Computed values

B2 LaHg / WC / electronic density of states near the Fermi level (within about 0.2 eV) 1.455 states/eV per atom / Fermi velocity averaged over the Fermi surface 3.140 10⁵ m/s
HfZrBi2Br2, sheet / WC / electronic density of states near the Fermi level (within about 0.2 eV) 0.511 states/eV per atom
silver(I,III) oxide (AgO) [P42/mmc, No. 131], biaxially strained by -1.6% in the (001) plane / PBEsol / electronic density of states near the Fermi level (within about 0.2 eV) 0.461 states/eV per atom / Fermi velocity averaged over the Fermi surface 3.477 10⁵ m/s / strain energy per atom 2.668 meV atom⁻¹ / average in-plane stress (tensile positive) -1.641 GPa
Heusler YbAu2In, under biaxial strain of +1.5% in the (111) plane, other dimensions fixed / LDA (VWN) / electronic density of states near the Fermi level (within about 0.2 eV) 1.183 states/eV per atom / Fermi velocity averaged over the Fermi surface 3.374 10⁵ m/s
La2NP [R-3m, No. 166] / PBE (remark: doubtful) / electronic density of states near the Fermi level (within about 0.2 eV) 0.109 states/eV per atom
Cu2MgHfS4 [P-3m1] / PBEsol / electronic density of states near the Fermi level (within about 0.2 eV) 0.442 states/eV per atom
MoPtS3Se [Pm, No. 6] / r²SCAN+rVV10 / electronic density of states near the Fermi level (within about 0.2 eV) 0.495 states/eV per atom
NbPtTe4 [P2/m, No. 10], lattice parameters set to VPtTe4 values / LAK / electronic density of states near the Fermi level (within about 0.2 eV) 0.592 states/eV per atom
NbPtSe2Te2 [Pm], on the lattice of VPtSe2Te2 / PBE / electronic density of states near the Fermi level (within about 0.2 eV) 0.577 states/eV per atom
half-Heusler MgNiBi, pressurized to 3 GPa / r²SCAN / electronic density of states near the Fermi level (within about 0.2 eV) 0.454 states/eV per atom / Fermi velocity averaged over the Fermi surface 7.184 10⁵ m/s
CrTaN2 [Cm, No. 8] / PBEsol (remark: not the ground state) / electronic density of states near the Fermi level (within about 0.2 eV) 0.603 states/eV per atom / Fermi velocity averaged over the Fermi surface 3.230 10⁵ m/s / degree of spin polarisation around EF 37.09 %
TaSiC2 [P3m1, No. 156] / r²SCAN / electronic density of states near the Fermi level (within about 0.2 eV) 0.181 states/eV per atom / G_Hill 101.4 GPa / E_Hill 262.9 GPa / C11 399.4 GPa / C12 112.9 GPa / C13 121.4 GPa